With SG4, we obtain for Ga incorporated on the Si sublattice (Ga_Si) in CaPd2GeSi (I4mm, #107) (site fraction 1/5) an energy of substitution of 0.3 eV.

With DFT-r2SCAN, we obtain for W incorporated on the Mo sublattice (W_Mo) in Ba2CoMoO6 (Fm-3m, #225) (site fraction 1/4) (remark: doubtful: the cells may differ in a second way, such as a distortion that only some of them made, so their differences needn't come from the stated change) an energy of substitution of -1.3 eV.

With DFT-r2SCAN, we obtain for Ta substituting for Sb (5-fold site) in stibnite Sb2S3 (Pnma) (1 in 16) (remark: doubtful: it includes the strain energy of another functional's geometry) an energy of substitution of -0.4 eV.

Calculations on Li incorporated on the Ni sublattice (Li_Ni) in CoNiZn2 (Fm-3m, #225) (site fraction 1/8) with DFT-PBEsol yield an energy of substitution of 0.1 eV.

Calculations on O incorporated on the N sublattice (O_N) (next to 3 Mo and 3 W) in TaW2MoN4 (P-6m2, #187) (site fraction 1/16) with DFT-PBEsol yield an energy of substitution of -0.4 eV.

Calculations on Li substituting for Ag in Ca2AgAl7 (P4mm) (1 in 4) with DFT-PBEsol yield an energy of substitution of 0.6 eV.

With DFT-PBEsol, we obtain for Cd incorporated on the Mg sublattice (Cd_Mg) in Mg2Cu3Ge (P6_3/mmc, #194) (site fraction 1/12) an energy of substitution of 0.5 eV.

With r2SCAN+D3(BJ)-ATM, we obtain for As incorporated on the Cu sublattice (As_Cu) (site 2 of 2) in BaCu3O4 (Cmmm, #65) (site fraction 1/12) (remark: doubtful: it includes the strain energy of another functional's geometry) an energy of substitution of -0.3 eV.

Calculations on Hf substituting for Nb (site 5 of 5) in Nb2AsP (C2) (1 in 16) with DFT-PBEsol (remark: doubtful) yield an energy of substitution of -0.1 eV.

Calculations on O incorporated on the S sublattice (O_S) (site 1 of 2) in Ag2HgSnS3Se (Cm, #8) (site fraction 1/12) with DFT-PBEsol yield an energy of substitution of -0.4 eV.

With SevenNet-0 (machine-learned potential), we obtain for Si incorporated on the C sublattice (Si_C) in Sc4CSn2 (I4/mmm, #139) (site fraction 1/5) an energy of substitution of 2.2 eV.

With SOGGA, we obtain for Au incorporated on the Ni sublattice (Au_Ni) (site 1 of 2) in RuPtNi2Al4 (P4/mmm, #123) (site fraction 1/8) an energy of substitution of 1.1 eV.

With DFT-PBEsol, we obtain for Ta incorporated on the Ca sublattice (Ta_Ca) in CaYS2 (R-3m, #166) (site fraction 1/7) an energy of substitution of 4.1 eV.

Calculations on Ge incorporated on the Si sublattice (Ge_Si) in LiAlSi (F-43m, #216) (site fraction 1/16) with DFT-PBEsol yield an energy of substitution of -0.3 eV.

With DFT-HSE06, we obtain for Pd incorporated on the Ir sublattice (Pd_Ir) in HfIrCu4 (F-43m, #216) (site fraction 1/4) an energy of substitution of -0.5 eV.

Calculations on Ag incorporated on the Ni sublattice (Ag_Ni) (next to 4 Co, 4 Fe and 4 Ni) in MnFeCo2Ni4 (P4mm, #99) (site fraction 1/16) with DFT-PBEsol yield an energy of substitution of 1.4 eV.

With rev-vdW-DF2, we obtain for Te incorporated on the S sublattice (Te_S) (next to 3 Co and 1 S) in Co3CuS8 (R-3, #148) (site fraction 1/16) (remark: doubtful: it includes the strain energy of another functional's geometry) an energy of substitution of 1.3 eV.

With DFT-r2SCAN, we obtain for Hf incorporated on the Ni sublattice (Hf_Ni) in Ni2B (dinickel boride) (I4/mcm, #140) (site fraction 1/16) an energy of substitution of 0.0 eV.

Calculations on As incorporated on the Se sublattice (As_Se) (2-fold site) in Ag2TeSe4 (Pbam, #55) (site fraction 1/16) with DFT-PBEsol yield an energy of substitution of -0.1 eV.

Calculations on Hg incorporated on the B sublattice (Hg_B) (site 3 of 5) in GaB5P6 (P1, #1) (site fraction 1/10) with DFT (LDA) (remark: doubtful: it includes the strain energy of another functional's geometry) yield an energy of substitution of 3.2 eV.

With PET-OMat-S (machine-learned potential), we obtain for Cr substituting for Si in SiN2 (Pa-3) (1 in 16) an energy of substitution of 1.9 eV.

With MACE-MPA-0 (machine-learned potential), we obtain for Nb incorporated on the Sn sublattice (Nb_Sn) in rock-salt tin(II) telluride (Fm-3m, #225) (site fraction 1/16) an energy of substitution of 1.2 eV.

With DFT-PBEsol, we obtain for Hf incorporated on the Ti sublattice (Hf_Ti) in A15 Ti3Au (site fraction 1/24) an energy of substitution of 0.2 eV.

With r2SCAN+SOC, we obtain for Mg incorporated on the Ga sublattice (Mg_Ga) (next to 3 N) in Ga4N3As (Cm, #8) (site fraction 1/16) (remark: doubtful: it includes the strain energy of another functional's geometry) an energy of substitution of -0.7 eV.